H2O2 adsorbed on α-quartz SiO2(0001) with 9.7 × 10¹⁴ geminal silanols per cm², undissociated, 0.70 molecules/nm² by RPBE-D3//r2SCAN+rVV10 (remark: the same calculation in r2SCAN+rVV10 missed its lab check) -> E_ad (negative values indicate attraction to the surface) -0.41 eV